Simulation summary

Li6Cu4P5 (I-4), wavelength: 633, thickness: 10 by PBEsol => minimum plasma frequency over polarization directions 3.41 eV, second-highest principal plasma energy divided by the highest 1, energy width ΔE of the transparent range above the lowest plasmon resonance 0.00 eV, R at 633 nm 77 %, Q_LSP (−ε′/ε″) at 633 nm 2.60, L* colour parameter 78
SrPt2Ge2 (I4/mmm), wavelength: 633, thickness: 10 by PBE => minimum plasma frequency over polarization directions 4.88 eV, R at 633 nm 52 %, Q_LSP (−ε′/ε″) at 633 nm 0.18, L* colour parameter 70, colour coordinate a* 10, CIELAB yellow-blue coordinate b* 6
Li3Pd2Bi2 (P-4m2) by r2SCAN => minimum plasma frequency over polarization directions 5.65 eV, solar absorptance of a flat surface 30 %, Q_LSP (−ε′/ε″) at 633 nm 3.08, R at 633 nm 81 %, visible light transmittance of a film 10 nm thick 77 %
BaPtBi (P-6m2), wavelength: 633, thickness: 10 by PBEsol => minimum plasma frequency over polarization directions 2.44 eV, second-highest principal plasma energy divided by the highest 1, R at 633 nm 53 %, Q_LSP (−ε′/ε″) at 633 nm 0.19, L* colour parameter 73, colour coordinate a* 4
CaCuSi (P63/mmc) by r2SCAN => minimum plasma frequency over polarization directions 2.12 eV, solar absorptance of a flat surface 39 %, Q_LSP (−ε′/ε″) at 555 nm 0.68, R at 555 nm 66 %, visible light transmittance of a film 10 nm thick 41 %, reflectivity difference ΔR between polarisations at λ = 555 nm 42 points
HfTiNCl2 (P3m1) by r2SCAN+rVV10 => minimum plasma frequency over polarization directions 0.45 eV, solar absorptance of a flat surface 54 %, Q_LSP (−ε′/ε″) at 633 nm 0.00, R at 633 nm 41 %, reflectivity difference ΔR between polarisations at λ = 633 nm 11 points
Mg2PdZn (Fm-3m), wavelength: 633, thickness: 10 by PBEsol => minimum plasma frequency over polarization directions 8.07 eV, second-highest principal plasma energy divided by the highest 1, R at 633 nm 79 %, Q_LSP (−ε′/ε″) at 633 nm 1.14, L* colour parameter 92, colour coordinate a* -3
layered LiTiO2 by r2SCAN => minimum plasma frequency over polarization directions 0.08 eV, solar absorptance of a flat surface 61 %, Q_LSP (−ε′/ε″) at 633 nm 0.00, R at 633 nm 37 %, visible light transmittance of a film 10 nm thick 97 %, reflectivity difference ΔR between polarisations at λ = 633 nm 41 points
Mg2RuRh (Fm-3m), wavelength: 633, thickness: 10 by PBEsol => minimum plasma frequency over polarization directions 6.65 eV, second-highest principal plasma energy divided by the highest 1, R at 633 nm 69 %, Q_LSP (−ε′/ε″) at 633 nm 1.37, L* colour parameter 77, colour coordinate a* 13
MgPt2Al4 (R-3m) by r2SCAN => minimum plasma frequency over polarization directions 6.81 eV, solar absorptance of a flat surface 35 %, Q_LSP (−ε′/ε″) at 633 nm 0.88, R at 633 nm 46 %, visible light transmittance of a film 10 nm thick 63 %
In2Sb (I4/mmm), wavelength: 532, thickness: 10 by r2SCAN => minimum plasma frequency over polarization directions 4.20 eV, lowest plasmon excitation energy 12.73 eV, photon-energy span of the hyperbolic band 0.00 eV
LuCo2Si2 (I4/mmm), wavelength: 633, thickness: 10 by PBEsol => minimum plasma frequency over polarization directions 3.54 eV, second-highest principal plasma energy divided by the highest 0.72, R at 633 nm 52 %, Q_LSP (−ε′/ε″) at 633 nm 0.32, L* colour parameter 74, colour coordinate a* 6